4H-SiC, Sc_{Si}-Be_{Si}, 4H polytype, charge 0, spin 1/2, on the quasi-cubic site of Si and the quasi-cubic site of Si, about C1 symmetry, nucleus: Si with 3 C at 1.81 to 1.83 Å, 2.93 Å from the atom with the most spin
functional: PBEsol on HSE06 geometries
remark: the isotropic part lacks core polarization
isotropic ²⁹Si hyperfine coupling a: -9.56 MHz
axial ²⁹Si hyperfine coupling b (A∥ = a + 2b): -5.82 MHz